As1 Ga1 In2 Sb2 in P3m1, #156, P = 6 GPa by DFT (PBE) -> V/N 28.8 Å^3/atom
Cu5 Fe1 Ga3 Sn1 in Cmcm, #63 by DFT (PBE) -> V/N 15.0 Å^3/atom
Ge3 Si13 in Cm, #8, uniaxial strain ∥ [100]: +1% by DFT (PBE) -> V/N 21.2 Å^3/atom
Ag6 Ge1 Sn1 in Pmm2, #25 by DFT (PBE) -> V/N 18.7 Å^3/atom